DFT results

crystal & method & relative temperature coefficient of the electron-phonon resistivity, d(ln ρ)/dT, at room temperature [% per K] \\
\hline
titanium tin carbide MAX phase & PBEsol & 0.42 \\